formula	system	theory	remark	q_IAO(S) in the ground state [e]
amorphous In2O3 with an amorphous HfO2 overlayer	added S atom (bonded to 3 O at 1.50 to 1.51 Å and 1 In at 2.68 Å; 2.2 Å into the amorphous HfO2 from the interface) at an O vacancy with added S (charge +6; 2.2 Å into the amorphous HfO2 from the interface) in a stack	HSE06	one small model of the interface; includes a wider rearrangement of the stack	1.81